Computed values

Calculations on lanthanum on the zirconium site complexed with silicon on the hafnium site in HfZrO<sub>4</sub> (Pc) (ordered alloy) with PBE0 (remark: the host may rearrange around La_Zr–Si_Hf(+1)) yield an ε(+/0) − E<sub>v</sub> of 1.28 eV.
Calculations on fluorine on the tellurium site in Zn<sub>3</sub>Te<sub>2</sub>Se (Cc) (on the 4a site, fractional coordinates 0.38, 0.08, 0.14) with HSE06 yield an ε(+/−) − E<sub>v</sub> of 1.51 eV and an E<sub>c</sub> − ε(+/−) of 0.71 eV.
With HSE06, we obtain for carbon on the nitrogen site complexed with carbon on the nitrogen site in c-BN an ε(+/0) − E<sub>v</sub> of 0.09 eV, an E<sub>c</sub> − ε(+/0) of 5.70 eV, an ε(0/−) − E<sub>v</sub> of 1.67 eV, an E<sub>c</sub> − ε(0/−) of 4.12 eV, an ε(−/2−) − E<sub>v</sub> of 2.45 eV and an E<sub>c</sub> − ε(−/2−) of 3.34 eV.
Calculations on Al on Zn's site in defect chalcopyrite ZnGa2Se4 (I-4) with HSE06 yield an ε(+/0) − E<sub>v</sub> of 2.49 eV and an E<sub>c</sub> − ε(+/0) of 0.03 eV.
Calculations on scandium on the hafnium site complexed with titanium on the hafnium site in o-HfO<sub>2</sub> (Pca2<sub>1</sub>) with HSE06 (remark: some electrons of Sc_Hf–Ti_Hf(-6) may be the host's own; Sc_Hf–Ti_Hf(-6) may not be converged) yield an ε(3−/6−) − E<sub>v</sub> of 6.02 eV and an E<sub>c</sub> − ε(3−/6−) of 0.07 eV.
With HSE06, we obtain for chromium on the indium site in corundum-type In<sub>2</sub>O<sub>3</sub> an ε(3+/2+) − E<sub>v</sub> of 0.34 eV, an E<sub>c</sub> − ε(3+/2+) of 2.39 eV, an ε(2+/+) − E<sub>v</sub> of 0.77 eV, an E<sub>c</sub> − ε(2+/+) of 1.97 eV, an ε(+/0) − E<sub>v</sub> of 1.43 eV and an E<sub>c</sub> − ε(+/0) of 1.31 eV.
With DD-RSH-CAM, we obtain for a missing sulfur atom in KSnPS<sub>4</sub> (P2<sub>1</sub>/c) (crystallographic site 4e, x/a = 0.13, y/b = 0.08, z/c = 0.93) (remark: further charges may be stable) an ε(2+/0) − E<sub>v</sub> of 0.94 eV and an E<sub>c</sub> − ε(2+/0) of 2.17 eV.
Calculations on an oxygen self-interstitial in Sc<sub>11</sub>Nb<sub>3</sub>O<sub>24</sub> (P1) with r2SCAN with HSE06 band edges yield an ε(2+/+) − E<sub>v</sub> of 0.47 eV, an E<sub>c</sub> − ε(2+/+) of 4.33 eV, an ε(+/0) − E<sub>v</sub> of 1.19 eV, an E<sub>c</sub> − ε(+/0) of 3.61 eV, an ε(0/2−) − E<sub>v</sub> of 1.70 eV and an E<sub>c</sub> − ε(0/2−) of 3.10 eV.
Calculations on antisite tin on the silver sublattice in Ag<sub>2</sub>SnTeS<sub>2</sub> (Imm2) with HSE06 (remark: further charges may be stable) yield an ε(+/0) − E<sub>v</sub> of 0.92 eV and an E<sub>c</sub> − ε(+/0) of 0.01 eV.
With HSE06, we obtain for antisite tellurium on the cadmium sublattice in HgCdTe<sub>2</sub> (Pmn2<sub>1</sub>) an ε(2+/+) − E<sub>v</sub> of 0.10 eV, an E<sub>c</sub> − ε(2+/+) of 0.61 eV, an ε(+/0) − E<sub>v</sub> of 0.20 eV and an E<sub>c</sub> − ε(+/0) of 0.52 eV.
With HSE06, we obtain for As on O's site in α-quartz SiO2 (P3221) (remark: further charges may be stable) an ε(0/−) − E<sub>v</sub> of 5.13 eV and an E<sub>c</sub> − ε(0/−) of 2.68 eV.
With r2SCAN with HSE06 band edges, we obtain for a titanium self-interstitial in Sr<sub>2</sub>TiO(PO<sub>4</sub>)<sub>2</sub> (Cc) (remark: further charges may be stable) an ε(4+/3+) − E<sub>v</sub> of 2.51 eV, an E<sub>c</sub> − ε(4+/3+) of 2.02 eV, an ε(3+/2+) − E<sub>v</sub> of 3.09 eV, an E<sub>c</sub> − ε(3+/2+) of 1.44 eV, an ε(2+/+) − E<sub>v</sub> of 3.79 eV and an E<sub>c</sub> − ε(2+/+) of 0.75 eV.
Calculations on a bromine self-interstitial in ThNBr (P4/nmm) with HSE06 yield an ε(+/−) − E<sub>v</sub> of 0.56 eV and an E<sub>c</sub> − ε(+/−) of 3.07 eV.
Calculations on antisite copper on the zinc sublattice in nowackiite (Cu<sub>6</sub>Zn<sub>3</sub>As<sub>4</sub>S<sub>12</sub>) with r2SCAN with HSE06 band edges (remark: further charges may be stable) yield an ε(0/−) − E<sub>v</sub> of 0.07 eV and an E<sub>c</sub> − ε(0/−) of 1.57 eV.
With DD-RSH-CAM, we obtain for a tellurium self-interstitial in Sc<sub>2</sub>TeSe<sub>2</sub> (Immm) an ε(0/−) − E<sub>v</sub> of 1.43 eV and an E<sub>c</sub> − ε(0/−) of 0.08 eV.
Calculations on S on Zn's site in Zn4P6N12S (I-43m) with HSE06 yield an ε(3+/2+) − E<sub>v</sub> of 0.07 eV, an E<sub>c</sub> − ε(3+/2+) of 5.76 eV, an ε(2+/+) − E<sub>v</sub> of 0.95 eV, an E<sub>c</sub> − ε(2+/+) of 4.88 eV, an ε(+/0) − E<sub>v</sub> of 1.48 eV and an E<sub>c</sub> − ε(+/0) of 4.35 eV.
With PBE0, we obtain for germanium on the aluminum site in sapphire (Al<sub>2</sub>O<sub>3</sub>) (remark: some electrons of Ge_Al(-3) may be the host's own) an ε(−/3−) − E<sub>v</sub> of 8.18 eV.
Calculations on silicon on the gallium site in CdGaSbSe (R3m) with DD-RSH-CAM yield an ε(+/0) − E<sub>v</sub> of 1.14 eV and an E<sub>c</sub> − ε(+/0) of 0.00 eV.
Calculations on titanium on the aluminum site complexed with zinc on the aluminum site in AlN with PBE0 (remark: at or just beyond a band edge in HSE06) yield an ε(−/2−) − E<sub>v</sub> of 6.03 eV and an E<sub>c</sub> − ε(−/2−) of 0.29 eV.
Calculations on C on O's site in beta-Mg2P2O7 (C2/m) (site 2c at 0 0 0.5) with HSE06 yield an ε(−/2−) − E<sub>v</sub> of 4.33 eV and an E<sub>c</sub> − ε(−/2−) of 3.17 eV.
Calculations on S on O's site in CsOH (Pnma) with r2SCAN with HSE06 band edges (remark: further charges may be stable) yield an ε(2+/0) − E<sub>v</sub> of 1.43 eV and an E<sub>c</sub> − ε(2+/0) of 4.00 eV.
With HSE06, we obtain for arsenic on the germanium site in Ge<sub>3</sub>Si<sub>13</sub> (P1) (on the 1a site, fractional coordinates 0.87, 0.55, 0.73) (remark: further charges may be stable) an ε(+/0) − E<sub>v</sub> of 1.08 eV and an E<sub>c</sub> − ε(+/0) of 0.03 eV.
Calculations on silicon on the nitrogen site in rock-salt YN with DD-RSH-CAM yield an ε(2+/+) − E<sub>v</sub> of 0.37 eV, an E<sub>c</sub> − ε(2+/+) of 0.72 eV, an ε(+/0) − E<sub>v</sub> of 0.70 eV, an E<sub>c</sub> − ε(+/0) of 0.39 eV, an ε(0/−) − E<sub>v</sub> of 1.01 eV and an E<sub>c</sub> − ε(0/−) of 0.08 eV.
With r2SCAN, we obtain for nitrogen on the sulfur site complexed with a missing molybdenum atom in 2H-MoS<sub>2</sub> (P6<sub>3</sub>/mmc) (remark: N_S–v_Mo(-1) can rearrange into a lower defect; the host may rearrange around N_S–v_Mo(-2); N_S–v_Mo can rearrange into a lower defect) an ε(−/2−) − E<sub>v</sub> of 0.39 eV.